{"compound": "ScPt3Ga2", "space_group": "P63/mmc, hexagonal", "method": "DFT (r2SCAN)", "remark": "metallic, and in good metals electrons carry most of the heat", "bulk over shear modulus": 2.63, "longitudinal sound speed [km/s]": 4.41, "transverse sound speed [km/s]": 2.22, "mean sound speed [km/s]": 2.49, "Debye temperature [K]": 294, "minimum lattice thermal conductivity [W/(m K)]": 0.77}
{"compound": "HoOs2", "space_group": "P63/mmc", "method": "DFT (r2SCAN)", "remark": "metallic, and in good metals electrons carry most of the heat", "bulk over shear modulus": 4.66, "longitudinal sound speed [km/s]": 4.17, "transverse sound speed [km/s]": 1.70, "mean sound speed [km/s]": 1.93, "Debye temperature [K]": 220, "minimum lattice thermal conductivity [W/(m K)]": 0.62}
{"compound": "TaMnSi", "space_group": "P-62m", "method": "DFT (r2SCAN)", "remark": "metallic, and in good metals electrons carry most of the heat", "bulk over shear modulus": 1.51, "longitudinal sound speed [km/s]": 5.54, "transverse sound speed [km/s]": 3.29, "mean sound speed [km/s]": 3.64, "Debye temperature [K]": 449, "minimum lattice thermal conductivity [W/(m K)]": 1.2}
{"compound": "Mg4PdAg3", "space_group": "P4/mmm, tetragonal", "method": "DFT (r2SCAN)", "remark": "metallic, and in good metals electrons carry most of the heat", "bulk over shear modulus": 2.45, "longitudinal sound speed [km/s]": 4.35, "transverse sound speed [km/s]": 2.23, "mean sound speed [km/s]": 2.50, "Debye temperature [K]": 287, "minimum lattice thermal conductivity [W/(m K)]": 0.73}
{"compound": "Pd5ZnSb", "space_group": "P4/mmm, tetragonal", "method": "DFT (r2SCAN)", "remark": "metallic, and in good metals electrons carry most of the heat", "bulk over shear modulus": 3.07, "longitudinal sound speed [km/s]": 4.59, "transverse sound speed [km/s]": 2.19, "mean sound speed [km/s]": 2.46, "Debye temperature [K]": 288, "minimum lattice thermal conductivity [W/(m K)]": 0.77}
{"compound": "Ba3Au2Si4", "space_group": "C2/m, monoclinic", "method": "DFT (r2SCAN)", "remark": "metallic, and in good metals electrons carry most of the heat", "bulk over shear modulus": 1.85, "longitudinal sound speed [km/s]": 4.02, "transverse sound speed [km/s]": 2.25, "mean sound speed [km/s]": 2.51, "Debye temperature [K]": 250, "minimum lattice thermal conductivity [W/(m K)]": 0.53}
{"compound": "Ti3CO3", "space_group": "P21/m, monoclinic", "method": "DFT (r2SCAN)", "remark": "metallic, and in good metals electrons carry most of the heat", "bulk over shear modulus": 1.47, "longitudinal sound speed [km/s]": 8.38, "transverse sound speed [km/s]": 5.00, "mean sound speed [km/s]": 5.53, "Debye temperature [K]": 749, "minimum lattice thermal conductivity [W/(m K)]": 2.1}
{"compound": "IrCuZn", "space_group": "C2/m", "method": "DFT (r2SCAN)", "remark": "metallic, and in good metals electrons carry most of the heat", "bulk over shear modulus": 3.06, "longitudinal sound speed [km/s]": 4.54, "transverse sound speed [km/s]": 2.17, "mean sound speed [km/s]": 2.44, "Debye temperature [K]": 308, "minimum lattice thermal conductivity [W/(m K)]": 0.89}
{"compound": "MnGe2O6", "space_group": "P42/mnm, tetragonal", "method": "r2SCAN+U", "bulk over shear modulus": 1.74, "longitudinal sound speed [km/s]": 8.69, "transverse sound speed [km/s]": 4.96, "mean sound speed [km/s]": 5.51, "Debye temperature [K]": 780, "minimum lattice thermal conductivity [W/(m K)]": 2.3}
{"compound": "C9H10N4O2", "space_group": "P-1, triclinic", "method": "r2SCAN+rVV10", "bulk over shear modulus": 2.38, "longitudinal sound speed [km/s]": 3.75, "transverse sound speed [km/s]": 1.94, "mean sound speed [km/s]": 2.18, "Debye temperature [K]": 309, "minimum lattice thermal conductivity [W/(m K)]": 0.97}
{"compound": "Ca3MgAg4", "space_group": "P4/mmm, tetragonal", "method": "DFT (r2SCAN)", "remark": "metallic, and in good metals electrons carry most of the heat", "bulk over shear modulus": 2.66, "longitudinal sound speed [km/s]": 3.65, "transverse sound speed [km/s]": 1.83, "mean sound speed [km/s]": 2.05, "Debye temperature [K]": 213, "minimum lattice thermal conductivity [W/(m K)]": 0.50}
{"compound": "thallic fluoride", "space_group": "Pnma, orthorhombic", "method": "DFT (r2SCAN)", "bulk over shear modulus": 2.12, "longitudinal sound speed [km/s]": 3.72, "transverse sound speed [km/s]": 2.00, "mean sound speed [km/s]": 2.23, "Debye temperature [K]": 286, "minimum lattice thermal conductivity [W/(m K)]": 0.80}
{"compound": "CrNi15Zn4", "space_group": "P4/mmm, tetragonal", "method": "DFT (r2SCAN)", "remark": "metallic, and in good metals electrons carry most of the heat", "bulk over shear modulus": 2.23, "longitudinal sound speed [km/s]": 5.86, "transverse sound speed [km/s]": 3.10, "mean sound speed [km/s]": 3.47, "Debye temperature [K]": 465, "minimum lattice thermal conductivity [W/(m K)]": 1.4}
{"compound": "YPdSb2", "space_group": "P4/nmm, tetragonal", "method": "DFT (r2SCAN)", "remark": "metallic, and in good metals electrons carry most of the heat", "bulk over shear modulus": 2.49, "longitudinal sound speed [km/s]": 3.83, "transverse sound speed [km/s]": 1.96, "mean sound speed [km/s]": 2.19, "Debye temperature [K]": 228, "minimum lattice thermal conductivity [W/(m K)]": 0.52}
{"compound": "Zr2Pd2AlBi", "space_group": "I-42d, tetragonal", "method": "DFT (r2SCAN)", "bulk over shear modulus": 2.16, "longitudinal sound speed [km/s]": 4.86, "transverse sound speed [km/s]": 2.60, "mean sound speed [km/s]": 2.90, "Debye temperature [K]": 312, "minimum lattice thermal conductivity [W/(m K)]": 0.73}
{"compound": "Ni2AuSn", "space_group": "Fm-3m, cubic", "method": "DFT (r2SCAN)", "remark": "metallic, and in good metals electrons carry most of the heat", "bulk over shear modulus": 5.81, "longitudinal sound speed [km/s]": 4.06, "transverse sound speed [km/s]": 1.52, "mean sound speed [km/s]": 1.73, "Debye temperature [K]": 211, "minimum lattice thermal conductivity [W/(m K)]": 0.67}